Simulation summary

## AcAs [Pm-3m]
r2SCAN+rVV10 results
remark: the crystal is unstable
reaction energy for release of solid As: 2.82 eV per As atom